Computed values

At the HISS level, a F interstitial defect neighboring antisite Si on the C sublattice in 4H-silicon carbide (C(h) site, total magnetization 1 μ_B (q = 0) and 0 μ_B (q = -1)) (remark: one charge is never the lowest (negative U); from an extrapolated curve; such barriers missed their lab check, and real ones can be far lower) shows a classical barrier for hole capture at charge state -1 (configuration-coordinate diagram) of 0.34 eV. According to HSE06, C on Ga's site in luzonite Ga3AlAs4 (P-43m) (an ordered alloy, with the pure elements as reservoirs) (remark: not checked against measurements) has a formation energy for E_F in the middle of the band gap of 4.95 eV, a favored charge state for the Fermi level at the gap center of 1 e, a defect formation energy of the +1 charge state for E_F at the valence band edge of 4.11 eV, a defect formation energy of the 0 charge state for E_F at the valence band edge of 5.33 eV and a defect formation energy of the -1 charge state for E_F at the valence band edge of 6.70 eV. At the transition-state theory on rev-vdW-DF2//r²SCAN+rVV10 level, the reaction F* + H* → HF(g) (recombinative desorption) at an adatom and the nearest rest atom (Si-F and Ge-H) on otherwise adsorbate-free Si(111)-2×2 with adatoms (A = 1.54 nm² per surface cell) (remark: r2SCAN+rVV10 missed its lab check on barriers) shows a decadic logarithm of the kinetic constant for passing over the barrier, k in s⁻¹, at 400 °C of -2.6, a decadic logarithm of the kinetic constant for passing over the barrier, k in s⁻¹, at 600 °C of 1.1, a decadic logarithm of the kinetic constant for passing over the barrier, k in s⁻¹, at 800 °C of 3.4 and a decadic logarithm of the kinetic constant for passing over the barrier, k in s⁻¹, at 1000 °C of 5.0. At the r²SCAN on r²SCAN+rVV10 geometries level, a surface W atom (bonded to 10 W, and to 3 C and N of the adsorbate; level with the adsorbate-free surface's top heavy atom) beside intact adsorbed benzotriazole on uncovered (110) face of tungsten (surface coverage 0.88 nm⁻²) shows a Bader atomic charge q(W) in the electronic ground state of 0.33 e and a QTAIM charge of W in the presence of the core hole, including the hole's charge of -0.23 e. At the PBE0-D3(BJ)//ωB97X-D3(BJ) level, gaseous SbH(iPr)2 (name: hydridodiisopropylantimony) (remark: not checked against measurements) shows a first vertical ionization energy of 8.11 eV and an adiabatic ionization energy (AIE) of 7.65 eV. According to HSE06 on r²SCAN geometries, an O atom (bonded to 4 In; 2.76 Å from the defect) at an O vacancy holding one H (charge -1; as H on metal; the missing O was bonded to 4 In; nearest metals In at 2.1 Å, In at 2.1 Å, In at 2.5 Å, In at 2.6 Å and In at 2.8 Å) in amorphous mixed oxide of indium, gallium and zinc in the atomic proportions 3:1:1 (remark: such values missed their lab check; a learned potential made the glass; it may ionize in a larger cell; metals trap two of the electrons, and in HSE06 such forms are almost never as stable as charge +1) has a ¹⁷O QCC (C_Q) of -3.03 MHz. According to harmonic transition-state theory on optB88-vdW//rev-vdW-DF2, the reaction HCOOH* → HCOO* + H* on Ru(0001) precovered with 5.9 O per nm² (1.02 nm² cell) (remark: the same calculation in rev-vdW-DF2 missed its lab check on clean surfaces' barriers; any barrier to entering the layer is left out) has a log10 of the probability of reaction per impinging gas molecule at 300 °C, provided the layer does not block it of 0.0. At the r²SCAN+rVV10 level, monoclinic ZrO2, space group P21/c, with Ca on 3.12% and W on 3.12% of cation sites (0 GPa, Zr30CaWO64 quasirandom supercell, single configuration) (remark: not checked against measurements) shows a Hill-averaged bulk modulus of 161 GPa and a G_H of 91 GPa.